Formula	System	Functional	Remark	Result
CF3COOH adsorbed on Cl-terminated Si(100)-(2×1) with one Cl per dimer atom	not dissociated, surface concentration 0.85E14 cm-2	r2SCAN+rVV10	at best metastable, as a reacted form is lower in r2SCAN+rVV10	surface deformation energy 0.00 eV; ΔE_def of the adsorbate 0.01 eV; interaction energy between the deformed adsorbate and the deformed surface -0.31 eV; nonlocal dispersion component of E_ads -0.17 eV
polar dissociation of an isolated InCl(OH2) molecule to In(OH2)⁺ and Cl⁻ by electron impact	-	PBE0-D3(BJ)//ωB97X-D3(BJ)	not checked against measurements	0 K thermochemical limit for the reaction 6.15 eV